First-principles data

## TiC in #225, phosphorus at an interstitial site, ground-state configuration, P substitutes on the C sublattice and kicks the C atom out, 1 C + 6 Ti nearest neighbours, C atoms displaced from ideal positions
r²SCAN results
shortest P-C distance: 1.88 Å
shortest P-Ti distance: 2.33 Å
distance of P from the nearest ideal C site (a vacated one): 0.10 Å